Simulation summary

| Formula | System | Functional | Internuclear distance of the scissile Sn–O bond to the leaving group [Å] | abs(ν_imag) [cm^-1] |
|---|---|---|---|---|
| transition state in the aqueous cleavage of the Sn-O bond of Sn(OH)3-OZn(OH)(H2O)2 (a cluster model of an oxide of In, Ga, Zn or Sn, such as IGZO or ITO) by acid hydrolysis with H3O⁺ | 3 further explicit waters, etchant at 1 mol/L, hydrolysis; at this point: Sn-O breaks and H transfer | B3LYP-D4/C-PCM | 2.457 | 1082 |